DFT results

formula; space group; system; functional; remark; result
Cd2Zn3Se4Te; #44; +3% biaxial strain in the (001) plane, other dimensions held; Stillinger-Weber (force field); -; "energy relative to the unstrained cell 19.15 meV/atom; mean in-plane stress, positive in tension 3.751 GPa"
GeSi2N4; #6; +1.5% uniaxial strain along [100]; GGA-PBE; -; "energy relative to the unstrained cell 2.066 meV/atom; uniaxial stress, positive in tension 4.039 GPa"
SiGe; #51; -2% biaxial strain in the (010) plane; PET-OMAD-S (machine-learned potential); -; "energy relative to the unstrained cell 8.475 meV/atom; mean in-plane stress, positive in tension -3.169 GPa"
Cu2InGaO4; #12; -2% uniaxial strain along [001]; PET-OMAD-S (machine-learned potential); -; "energy relative to the unstrained cell 2.429 meV/atom; uniaxial stress, positive in tension -3.230 GPa"
SrCaGaTaO6; #82; +1.2% biaxial strain in the (001) plane; MACE-MPA-0 (machine-learned potential); -; "energy relative to the unstrained cell 2.458 meV/atom; mean in-plane stress, positive in tension 2.603 GPa"
CdHgO2; #123; +3% biaxial strain in the (001) plane, other dimensions held; GGA-PBE; doubtful; energy relative to the unstrained cell 16.86 meV/atom
Ni2Cu3; #12; -4.5% biaxial strain in the (001) plane, other dimensions held; EAM (force field); -; "energy relative to the unstrained cell 60.22 meV/atom; mean in-plane stress, positive in tension -20.93 GPa"
NdAlSi; I41md; -1.5% biaxial strain in the (001) plane; PET-OMat-S (machine-learned potential); -; "energy relative to the unstrained cell 4.473 meV/atom; mean in-plane stress, positive in tension -2.244 GPa"
PtPdSe2S2; -; two-dimensional structure, -0.8% biaxial strain in its plane; AM05; -; "energy relative to the unstrained cell 1.371 meV/atom; mean in-plane stress, positive in tension -1.029 N/m"
TiTa3Mo4; Cmm2; +0.5% biaxial strain in the (010) plane; EAM (force field); -; "energy relative to the unstrained cell 0.889 meV/atom; mean in-plane stress, positive in tension 1.694 GPa"
Hf2ZrTi2N5; #44; -0.8% biaxial strain in the (100) plane; MACE-MPA-0 (machine-learned potential); -; "energy relative to the unstrained cell 2.100 meV/atom; mean in-plane stress, positive in tension -3.840 GPa"
CoCrS2Br2; -; two-dimensional structure, +1.6% biaxial strain in its plane; PET-OMat-S (machine-learned potential); -; "energy relative to the unstrained cell 4.140 meV/atom; mean in-plane stress, positive in tension 1.503 N/m"